{"formula": "intermetallic CaNiRh", "sg": "Imma, no. 74", "xc": "r²SCAN", "elastic constant C11 [GPa]": 171, "elastic constant C12 [GPa]": 70.3, "elastic constant C13 [GPa]": 85.6, "elastic constant C22 [GPa]": 203, "elastic constant C23 [GPa]": 87.4, "elastic constant C33 [GPa]": 171}
{"formula": "lanthanum iron boride (LaFe₄B₄)", "sg": "P4₂/n, no. 86", "xc": "r²SCAN", "5d orbital population per La atom (occupied states)": 2.2, "DOS-weighted average of E − EF over occupied La 5d states [eV]": -3.71, "4f orbital population per La atom (occupied states)": 0.2, "DOS-weighted average of E − EF over occupied La 4f states [eV]": -2.55, "3d orbital population per Fe atom (occupied states)": 6.7, "DOS-weighted average of E − EF over occupied Fe 3d states [eV]": -2.79}